Computed values

InZr4Lu (Cmmm, orthorhombic) was studied in PBEsol, where its minimum optical phonon frequency ω_min at the Γ point (imaginary modes negative) equals 84.49 cm⁻¹.

Within MACE-MPA-0 (machine-learned potential), NbBaAs2O8 (P-3m1, trigonal) is found to have a minimum optical phonon frequency ω_min at the Γ point (imaginary modes negative) of -80.81 cm⁻¹.

Within PET-OMAD-S (machine-learned potential), GaSc5P6 (P4/mmm, tetragonal) is found to have a minimum optical phonon frequency ω_min at the Γ point (imaginary modes negative) of 25.69 cm⁻¹.

Within PET-OMAD-S (machine-learned potential), Ga2Al4N3As3 (P3m1) is found to have a minimum optical phonon frequency ω_min at the Γ point (imaginary modes negative) of 33.40 cm⁻¹.

Within MACE-MPA-0 (machine-learned potential), PtMnP (P4/nmm, tetragonal) is found to have a minimum optical phonon frequency ω_min at the Γ point (imaginary modes negative) of -65.03 cm⁻¹.

Ge4SiC (P3m1, trigonal) was studied in GFN1-xTB (tight binding), where its minimum optical phonon frequency ω_min at the Γ point (imaginary modes negative) equals 36.00 cm⁻¹.

Within PBEsol, Ga2CoTa (Cmcm, orthorhombic) is found to have a minimum optical phonon frequency ω_min at the Γ point (imaginary modes negative) of 90.53 cm⁻¹.

ordered TiRhMg0.5Zn0.5 (C2/m, monoclinic) was studied in MACE-MPA-0 (machine-learned potential), where its minimum optical phonon frequency ω_min at the Γ point (imaginary modes negative) equals 66.12 cm⁻¹.